Calculations on Mg4Pt4ZnIn3 (P-43m) with r²SCAN (remark: doubtful) yield an energy of mixing ΔE$_{mix}$ (reference states: MgPtIn and MgPtZn, both in space group F$\bar{4}$3m) of 13.79 meV per atom.

With vdW-DF-cx, we obtain for Mg$_4$Pt$_4$Zn$_3$In (P$\bar{4}$3m, cubic) (remark: doubtful: it includes the strain energy of another functional's geometry) an energy of mixing ΔE$_{mix}$ (reference states: MgPtIn and MgPtZn, both in space group F$\bar{4}$3m) of 18.05 meV per atom.